When a W atom (in Cl4W; bonded to 4 Cl, and to 3 Ru of the surface) of the adsorbed product of the step WCl5 → WCl4* + Cl* on pristine ruthenium (0001) substrate (coverage 0.99 per nm²) is calculated with RPBE ΔSCF on r²SCAN+rVV10 geometries (remark: not checked against measurements; the product may have lower forms; less sure for a transition metal in a compound), the W 4f7/2 chemical shift from tungsten bonded to 6 F in the free WF6 molecule, vacuum-referenced by adding the adsorbate-free surface's work function is -8.16 eV. When cadmium at an interstitial site in silicon-I (net spin 1 μB at charge +1 and 0 μB at charge 0, in a metastable form at charge +1) is calculated with HISS (remark: one charge is never the lowest (negative U); such values missed their lab check), the lattice relaxation energy in charge state +1, starting from the relaxed structure of charge state 0 is 0.26 eV and the lattice relaxation energy in charge state 0, starting from the relaxed structure of charge state +1 is 0.63 eV. We ran ωB97M-V/SMD//B3LYP-D4 on water attack on cluster-modeled GaP (Ga(OH)2(H2O)-PH2) with Ga-P bond rupture in aqueous solution (6 further explicit waters, in pure water, hydrolysis) (remark: this method missed its lab check; includes the metal's uptake of water; the metal may hold too few waters) and found that its electronic energy of the reactant complex relative to the isolated reactants is -77.7 kJ/mol, its electronic energy of the first transition state relative to the separated reactants (2 H transfers) is 5.4 kJ/mol, its electronic energy of the intermediate relative to the separated reactants (with the bond whole and no new group other than water on the metal) is -37.0 kJ/mol, its second-step (Ga–P bond scission) transition-state electronic energy relative to the reactants at infinite separation is -49.8 kJ/mol and its electronic energy of the post-reactive complex measured from the reactants at infinite separation is -68.4 kJ/mol. We ran DFT (r2SCAN) on silicon nitride (Si3N4) in P6_3/m, hexagonal (β-Si3N4-type structure, in biaxial tension in (11-20), equal strains in the plane, free along its normal) (remark: past the first instability in r2SCAN) and found that its true stress averaged over the two in-plane directions at ε_biax = 18% is 51.7 GPa, its true stress averaged over the two in-plane directions at ε_biax = 20% is 53.2 GPa and its true stress averaged over the two in-plane directions at ε_biax = 20.5% is 53.4 GPa. When the gas-phase reaction ZnH2 + HF → ZnHF + H2 is calculated with transition-state theory on r²SCAN-D4//PBE0-D3(BJ) (remark: not checked against measurements; the barrier from the reactants' complex may be much higher), the log10 of the rate per molecule in s⁻¹ at a co-reactant partial pressure of 100 Pa and 200 °C is 2.8, the log10 of the rate per molecule in s⁻¹ at a co-reactant partial pressure of 100 Pa and 300 °C is 3.1 and the log10 of the rate per molecule in s⁻¹ at a co-reactant partial pressure of 100 Pa and 400 °C is 3.3. When an O atom (bonded to 2 In and 1 Ga; 2.66 Å from the defect) at interstitial H (charge -1; as a hydroxyl; nearest metals Zn at 2.4 Å, In at 2.5 Å, In at 2.5 Å, In at 2.6 Å and In at 2.9 Å) in amorphous phase of In-Ga-Zn-O with 2:3:1 cation stoichiometry is calculated with HSE06 on r²SCAN geometries (remark: such values missed their lab check; a learned potential made the glass; metals trap two of the electrons, and in HSE06 such forms are almost never as stable as charge +1; includes a lasting rearrangement of the glass), the electric quadrupole coupling constant C_Q of the O-17 nucleus is 5.52 MHz. When a Si atom (in HI2Si; bonded to H and 2 I, and to O of the surface) of reacted SiH2I2 (split into HI2Si (on O) and H (on Si)) on dried a-SiO2 slab with a free OH coverage of 1.4 nm⁻² and strained Si exposed at the surface (coverage 0.69 per nm²) is calculated with r²SCAN ΔSCF on r²SCAN+rVV10 geometries (remark: its lab check passed, but had no case like this; one small patch, and a learned potential made the glass; the surface is metastable, as it has a lower form; other products may be lower), the Si 2p3/2 core ionization energy (relative to the vacuum level of the surface with no adsorbate, calibrated using one experimental peak) is 107.92 eV, the Si 2p3/2 chemical shift referenced to the substrate's own Si 2p3/2 line is -0.89 eV, the Si 2p3/2 initial-state shift vs. the substrate line is -0.13 eV and the final-state term of ΔEB(Si 2p3/2) relative to the substrate peak is -0.76 eV. When gaseous Al(CH3CH(CH2)CH3)2I (10 Pa in 100 Pa of N2) is calculated with unimolecular rate theory on ωB97M-V//PBE0-D3(BJ) (remark: this method missed its lab check on main-group rates), the log₁₀ of the overall single-step unimolecular decomposition rate (s⁻¹) at 100 °C is -2.8, the log₁₀ of the overall single-step unimolecular decomposition rate (s⁻¹) at 200 °C is 0.5, the log₁₀ of the overall single-step unimolecular decomposition rate (s⁻¹) at 300 °C is 2.7, the log₁₀ of the overall single-step unimolecular decomposition rate (s⁻¹) at 400 °C is 4.3 and the temperature needed for one-step unimolecular decomposition at a total rate of 0.01 s⁻¹ is 120 °C. We ran r²SCAN+rVV10 on one Mn atom on free-standing monolayer h-BN with a single B vacancy whose 3 rim atoms are replaced by O (remark: not checked against measurements; assumes that the spin changes freely) and found that its ΔE‡ for passage through the sheet, relative to the landing site is 2.53 eV. When the gas-phase silylation WH2Cp2 + SiH4 → WH(SiH3)Cp2 + H2 is calculated with ωB97X-D3(BJ), the singlet TS entropy relative to isolated reactants (T = 298 K, p = 1 bar) is -155.4 J/(mol K) and the zero-point energy of the singlet transition state relative to the separated reactants is -0.7 kJ/mol. We ran harmonic transition-state theory on RPBE//rev-vdW-DF2 on cleavage of hydrogen from surface-bound AlH3Br, with AlH2Br and H both staying adsorbed, on Al3Ti(110) terminated by aluminum and found that its log10 k_fwd (s⁻¹) at 200 °C is 12.1, its log10 k_fwd (s⁻¹) at 300 °C is 12.3, its log10 k_fwd (s⁻¹) at 400 °C is 12.5 and its log10 of the reverse reaction rate per site in s⁻¹ at unit coverages and 300 °C is 11.5. When hydroxylated m-HfO2(001) (7.6 bridging OH/nm²) after adsorption of 3.8 HCl/nm² (1.05 nm² cell) is calculated with r²SCAN+rVV10, the mean net atomic charge (Bader) before modification, surface Hf that gains 1 added Cl neighbors is 2.69 e, the post-modification mean Bader charge of surface Hf bound to 1 added Cl is 2.72 e, the mean interatomic distance, prior to modification, along the Hf–O back bonds that stay intact, for surface Hf binding 1 added Cl is 2.093 Å and the mean bond distance from surface Hf carrying 1 added Cl to its back-bonded O neighbours, intact bonds, after modification is 2.135 Å. When a bilayer of WSSe (Se-W-S from the bottom) on WSSe (S-W-Se from the bottom) midway between AbA BcB and AbA CaC stacking (sites lettered from the bottom, anions in capitals, doped by two symmetric gates, carriers at 300 K, atoms held fixed) is calculated with r²SCAN+rVV10 (remark: not checked against measurements), the electronic free energy with respect to AbA BcB stacking under hole doping of 3×10¹³ cm⁻² is 13.00 meV per unit cell, the electronic free energy with respect to AbA BcB stacking under hole doping of 1×10¹³ cm⁻² is 12.84 meV per unit cell, the electronic free energy with respect to AbA BcB stacking under hole doping of 0.3×10¹³ cm⁻² is 12.73 meV per unit cell, the electronic free energy relative to AbA BcB stacking with no carriers is 12.68 meV per unit cell, the Fel − Fel(AbA BcB) at 0.3×10¹³ electrons per cm² is 12.67 meV per unit cell and the Fel − Fel(AbA BcB) at 1×10¹³ electrons per cm² is 12.64 meV per unit cell. We ran r²SCAN+rVV10 on the reaction Hf-O + HF → Hf-F + H-O of one molecule with one Hf-O bond in amorphous Hf2Si2O5N2 network (lowest found in a search over such bonds) (remark: barely checked against measurements; a learned potential made the glass; probably about 0.2 eV too low, to judge by coupled cluster on molecules; the search is unsure in glasses with a metal; the molecule may have easier ways to react; the attacked bond doesn't fully break) and found that its barrier height ΔE‡ relative to the infinitely separated molecule and glass is -0.79 eV. When the surface reaction AlCl3F* → AlCl3* + F* on the Al-terminated γ-TiAl(110) surface is calculated with rev-vdW-DF2 (remark: this method missed its lab check), the Ea from the adsorbed reactant is 0.30 eV. When cubic perovskite SrNbO3 in Pm-3m, cubic (r2SCAN structure) is calculated with DFT (r2SCAN), the ρ₀λ product (constant mean free path approximation) is 14.8 ×10⁻¹⁶ Ω m². When bromine transfer from adsorbed CH3Br to the Si-terminated TiSi(210) surface (b < c < a setting) to form adsorbed CH3 is calculated with r²SCAN+rVV10//rev-vdW-DF2 (remark: not checked against measurements), the ΔE of reaction with adsorbates at infinite separation is -1.17 eV. When substitutional boron on the gallium site in monoclinic gallia (tetrahedral Ga site, neutral, B relaxed off the site, 1e20 defects/cm³, averaged over directions) is calculated with HSE06 (partly with r²SCAN force constants) + T-matrix and Boltzmann transport (remark: the same calculation in r2SCAN missed its lab check; probably a little high, from the phonon mesh), the phonon thermal conductivity degradation (T = 300 K) is 13 % and the added lattice thermal resistivity Δ(1/κL) at room temperature is 9.3 m K/kW. We ran DFT (r2SCAN) on Si at the Σ5 (310)[001] symmetric tilt grain boundary in fcc Rh (one solute atom per 0.91 nm²) (remark: not checked against measurements) and found that its E_seg^FS (substitutional site in bulk Rh → as-cleaved surface site, negative = bound) is -0.40 eV. We ran transition-state theory on r²SCAN+rVV10 (no better than guessing on published processes) on the initial uptake of tricarbonyl(cycloheptatriene)molybdenum after the inhibitor 3-hexyne (100 Pa; a full layer wherever it stays) on bare Mo(110) versus amorphous SiO2 with 4.1 OH per nm² (precursor at 10 Pa) (remark: this method missed its lab check on sticking probabilities; first steps on ideal surfaces, not a film's selectivity; one patch of a glass that a learned potential made; the slab has a lower form; this approach missed its lab check on selectivity; uptake on Mo(110) is rough; uptake on SiO2 may be too low) and found that its decadic logarithm of the uptake rate ratio r(Mo(110))/r(SiO2) at 150 °C is -18.9. When cleavage of chlorine from surface-bound CH3Cl, with CH3 and Cl both staying adsorbed, on Al3Ta(110) terminated by aluminum is calculated with optB88-vdW//rev-vdW-DF2 (remark: not checked against measurements), the ΔE of reaction with adsorbates at infinite separation is -1.87 eV. When MoO(NH3)(OH)_ads → MoO(NH3)_ads + OH_ads on Mo2N(001) (β phase, Mo/N surface termination) is calculated with harmonic transition-state theory on RPBE//rev-vdW-DF2, the log10 k_fwd (s⁻¹) at 200 °C is 1.6, the log10 k_fwd (s⁻¹) at 300 °C is 3.4, the log10 k_fwd (s⁻¹) at 400 °C is 4.8 and the log10 of the reverse reaction rate per site in s⁻¹ at unit coverages and 300 °C is 12.4. We ran ωB97M-V//ωB97X-D3(BJ) on the gas-phase dissociation POCl2⁺ → POCl + Cl⁺ (remark: not checked against measurements) and found that its reaction energy for dissociation at 0 K is 5.72 eV. When the ligand transfer F* + SiCl4 → Cl* + SiFCl3, which hands Cl to the added Hf atom (originally bonded to 6 F) on HfF4(100) slab with one more HfF4 unit (1.52 nm² cell) is calculated with transition-state theory on r²SCAN+rVV10 (remark: this method missed its lab check on barriers), the log10 of the reaction rate per free site (s⁻¹) from the gas at 1 Torr and 150 °C is -1.6, the log10 of the reaction rate per free site (s⁻¹) from the gas at 1 Torr and 250 °C is -1.3, the log10 of the reaction rate per free site (s⁻¹) from the gas at 1 Torr and 350 °C is -1.0, the log10(k/s⁻¹) from the adsorbed state at 150 °C is 3.3, the log10(k/s⁻¹) from the adsorbed state at 250 °C is 4.9 and the log10(k/s⁻¹) from the adsorbed state at 350 °C is 5.9. We ran ωB97M-V//ωB97X-D3(BJ) on bond cleavage in gaseous WOF4⁻ yielding WF4⁻ and a neutral O atom (remark: not checked against measurements) and found that its reaction energy for dissociation at 0 K is 7.33 eV. We ran RPBE on an N dangling bond (backed by two Si) near the interface of Si2N2O on Si(001) (0.9 Å into the amorphous Si2N2O from interface 1, total charge 0, reaction: N-H → bare N + H in a nearby bond) (remark: one path at one site in one model; the bonds that change differ from those named; not checked against measurements) and found that its forward reaction barrier is 2.30 eV, its reverse barrier is 1.75 eV and its ΔE = E_final − E_initial is 0.55 eV. When an atomic bromine overlayer on ZrSi2(021) (Si termination, c < a < b) (0.92 nm² cell) is calculated with r²SCAN+rVV10//rev-vdW-DF2 (remark: not checked against measurements), the average formation energy per adsorbate at a coverage of 7.6 nm⁻², relative to gas-phase Br2 is -1.88 eV, the average formation energy per adsorbate at a coverage of 8.7 nm⁻², relative to gas-phase Br2 is -1.77 eV and the average formation energy per adsorbate at a coverage of 9.8 nm⁻², relative to gas-phase Br2 is -1.71 eV. We ran r²SCAN+rVV10 on rescaled r²SCAN geometries on hydrogen at an interstitial site in titanium monocarbide (TiC) in Fm-3m, cubic (most stable site, H next to 1 C, H taken from H2 gas) (remark: not checked against measurements) and found that its solution energy without ZPE correction is 0.92 eV and its solution energy with zero-point vibrational energy (ZPVE) evaluated at the r2SCAN level is 1.09 eV. We ran ωB97M-V without VV10//ωB97X-D3(BJ) on gaseous Mo(EtCp)2H (name: bis(ethylcyclopentadienyl)hydridomolybdenum) (remark: not checked against measurements) and found that its mean electronic polarisability at zero frequency is 28.1 Å3. When MoO2I2 + SiH4 → Mo(SiH3O)(OH)I2 (addition, gas phase) is calculated with PW6B95-D3(BJ)//ωB97X-D3(BJ) (remark: not checked against measurements), the enthalpy change from reactants to products at 298 K is -86.5 kJ/mol. We ran RPBE//rev-vdW-DF2 on the elementary step CH2CC* + O* → CHCC* + OH* on Co(0001) (remark: not checked against measurements) and found that its ΔE of reaction with adsorbates at infinite separation is 0.57 eV. When the gas-phase reaction Mo(NEt2)6 → Mo(NHEt)(NEt2)5 + C2H4 is calculated with transition-state theory on PBE0-D3(BJ) (remark: not checked against measurements; a species has a lower, rearranged form), the log10[k∞(200 °C)/s⁻¹] is -15.8, the log10[k∞(300 °C)/s⁻¹] is -10.6 and the log10[k∞(400 °C)/s⁻¹] is -7.0.